Within r2SCAN, Pd5NiSi6 [C2/m] is found to have a density of states within about 0.4 eV of the Fermi level of 0.332 states/eV per atom.
Ti2SiMoC4 [No. 156] (-3% biaxial (0001) strain at constant perpendicular cell length) was studied in PBEsol, where its density of states within about 0.4 eV of the Fermi level equals 0.356 states/eV per atom, its energy relative to the unstrained cell equals 31.28 meV/atom and its mean in-plane stress, positive in tension equals -14.51 GPa.
Within r2SCAN, SrRuO3 [Pnma] (+0.75% shear strain between [100] and [010]) is found to have a density of states within about 0.4 eV of the Fermi level of 0.836 states/eV per atom, an energy relative to the unstrained cell of 0.140 meV/atom and a shear stress of 0.494 GPa.
Within WC, Al8Fe4Hf [No. 139] (pressure: 5 GPa) is found to have a density of states within about 0.4 eV of the Fermi level of 0.529 states/eV per atom, a spin polarisation near the Fermi level of -14.02 % and a largest spin moment on one atom of 1.219 μB.
Zr4S5Se2Te [P3m1] (at 2 GPa) was studied in LDA (remark: doubtful: the average over energy may be far from the value at the Fermi level itself, and can even change the other way), where its density of states within about 0.4 eV of the Fermi level equals 0.486 states/eV per atom.
VNbB2 [No. 11] (P21/m configuration, 60% heteroatomic pairs) was studied in PBEsol, where its density of states within about 0.4 eV of the Fermi level equals 0.304 states/eV per atom and its energy relative to the Amm2 order equals 18.95 meV/atom.
Co2PtCuO4 [No. 13] (pressure: 4 GPa) was studied in r2SCAN (remark: doubtful: two programs disagree under PBEsol), where its density of states within about 0.4 eV of the Fermi level equals 0.254 states/eV per atom.
Within MS-B86bl, ordered Sr0.5Ca0.5Sn0.75Ge0.25N [No. 6] is found to have a density of states within about 0.4 eV of the Fermi level of 0.189 states/eV per atom.
Al4InFe7 [No. 164] was studied in HISS, where its density of states within about 0.4 eV of the Fermi level equals 0.243 states/eV per atom, its spin polarisation near the Fermi level equals -28.93 % and its largest spin moment on one atom equals 3.018 μB.
Ni2CuAuSe8 [C2/m] (on the lattice of Ni2CuAuTe8) was studied in r²SCAN+rVV10, where its density of states within about 0.4 eV of the Fermi level equals 0.490 states/eV per atom.
Pt5Se6Te4 [P-3m1] (+0.75% uniaxial strain along [1-100]) was studied in rVV10, where its density of states within about 0.4 eV of the Fermi level equals 0.394 states/eV per atom, its energy relative to the unstrained cell equals 0.418 meV/atom and its uniaxial stress, positive in tension equals 0.779 GPa.
Sn3Zn3TaZr2Mg3 [No. 2] (P-1 configuration, 56% heteroatomic pairs) was studied in PBEsol, where its density of states within about 0.4 eV of the Fermi level equals 0.450 states/eV per atom and its energy relative to the P-1 order with 67% unlike pairs equals -2.177 meV/atom.